DFT results

We ran DFT (r2SCAN) on LaY3HfZr3O14 (R-3m) and found that its energy of formation is -3.9 eV/atom.

When BeZnSn2As4 (I-4) is calculated with PET-MAD-S 1.6 (machine-learned potential), the energy of formation is -0.3 eV/atom.